With BEEF-vdW, we obtain for Te substituting for As (site 3 of 4) in InGa3As4 [Pm] (1 in 16) (remark: doubtful: it includes the strain energy of another functional's geometry) a substitution energy of 0.61 eV.
With optPBE-vdW, we obtain for Ag substituting for Cu (4-fold site) in Y2Cu3GaGe4 [C222] (1 in 9) (remark: doubtful: it includes the strain energy of another functional's geometry) a substitution energy of 0.32 eV.